At the GFN1-xTB (tight binding) level, B4SbP3 (P-43m) (+2% biaxial strain in the (110) plane) shows a calculated direct band gap of 1.425 eV.